## Ni2CuSb (Fm-3m, No. 225)
GGA-PBEsol results
formation energy: -0.12 eV per atom

## Ba2Sr2Mg4Si3Ge (I4mm, No. 107)
PET-OMat-S (machine-learned potential) results
V/N: 27.6 Å3/atom

## BaLaTe2 (R-3m, No. 166)
r2SCAN+D3(BJ) results
V/N: 37.7 Å3/atom

## MgZrCuAg (F-43m, No. 216), in the MgZrAuAg lattice
GGA-PBEsol results
electronic DOS in a window of about ±0.2 eV centered on the Fermi energy: 0.526 states/eV per atom
mean Fermi speed: 4.452 10⁵ m/s

## TaPd2 (Immm, No. 71), (100) biaxial strain, ε = -2.25%
r²SCAN results
electronic DOS in a window of about ±0.2 eV centered on the Fermi energy: 0.541 states/eV per atom
mean Fermi speed: 5.023 10⁵ m/s
energy relative to the unstrained structure: 13.24 meV atom⁻¹
average in-plane stress (tensile positive): -5.455 GPa

## BaIn2 (Imma, No. 74)
GGA-PBEsol results
direction-averaged Drude plasma frequency: 2.451 eV
mean ρ0 × λ over crystal directions: 50.20 10⁻¹⁶ Ω m²

## lanthanum yttriate (P21/m, No. 11)
DFT-LDA results
theoretical band-gap energy: 2.67 eV

## GaSnSe3 (P-31m, No. 162)
DFT-LDA results
remark: without LO-TO splitting
highest Γ-point phonon frequency: 235 cm-1

## CdInSbTe (R3m, No. 160)
HSE results
theoretical Eg (direct): 0.742 eV

## ZrCo2P2 (P-3m1, No. 164), ε_[11-20] = +3%, uniaxial
vdW-DF3-opt2 results
theoretical band-gap energy: 0.00 eV

## Mg3AuCu2 (P-3m1, No. 164)
HISS results
electronic DOS in a window of about ±0.2 eV centered on the Fermi energy: 0.235 states/eV per atom

## FeSi-type RuGe, ε_[001] = -1%, uniaxial
r²SCAN results
energy relative to the unstrained structure: 0.698 meV atom⁻¹
tension-positive uniaxial stress: -1.587 GPa

## Sc5Ga3N8 (P4mm)
HSE results
theoretical Eg (direct): 1.443 eV

## Zr6Ti4ZnAg (I4/mmm, No. 139)
PET-MAD-S 1.6 (machine-learned potential) results
elastic stiffness constant C44: 51.50 GPa
ν_VRH: 0.359
isotropic aggregate VP: 4.450 km/s
vt (polycrystal): 2.086 km/s
elastic Debye temperature θD: 256.9 K

## KBa2AsO5 (Immm)
GGA-PBEsol results
formation energy: -2.07 eV per atom

## ZrPt2Ge3 (Pm, No. 6)
PET-OMat-S (machine-learned potential) results
remark: doubtful: it relaxed to a cell whose proportions differ from the given one's by over 8%; without LO-TO splitting
highest Γ-point phonon frequency: 217 cm-1